## Sn₂TiSr₂BaO₉ in P3̄m1
DFT (PBEsol) results
remark: doubtful: it includes the strain energy of another functional's geometry
energy of mixing ΔE_mix (reference states: BaSr₂Ti₃O₉ and BaSr₂Sn₃O₉, both in space group P3̄m1): -2.780 meV/atom